{"compound": "tetragonal Sc₂Co", "space_group": "No. 140", "method": "PBEsol, harmonic", "lowest Γ-point optical phonon frequency (PBEsol, negative if imaginary) [1/cm]": 99, "highest Γ-point phonon frequency without LO-TO splitting (PBEsol) [1/cm]": 251, "lowest phonon frequency at cell-doubling q-points (PBEsol, negative if imaginary) [1/cm]": 52, "most negative imaginary-mode wavenumber calculated with the PBEsol functional (0 if none) [1/cm]": 0, "ω_max (PBEsol phonons) [1/cm]": 254, "centroid of the PBEsol phonon density of states [1/cm]": 157}